First-principles data

Crystal & System & Functional & net unpaired spin on all magnesium atoms combined [electrons] & net unpaired spin on all oxygen atoms combined [electrons] & net unpaired spin on all osmium atoms combined [electrons] \\
\hline
MgO & Os substitutional on Mg, charge state +3, S = 3/2, approximately Oh symmetry & r2SCAN on HSE06 geometries & 0.04 & 0.99 & 1.97 \\